{"compound": "Pt6Ga8Si", "space_group": "R-3", "method": "PBEsol", "formation energy [eV/atom]": -0.60}
{"compound": "Ba2IrAl", "space_group": "R3m, rhombohedral", "method": "HSE06", "volume [Å³/atom]": 37.3}